amorphous gallium-zinc oxide (1:1 Ga:Zn), O atom (bonded to 2 Ga and 1 Zn at 1.83 to 2.05 Å) (the lower in coupling of 2 such), melt-quench model no. 5, without defects
functional: r2SCAN with semicore states
remark: such values missed their lab check; a learned potential made the glass
NQCC C_Q for ¹⁷O: 5.81 MHz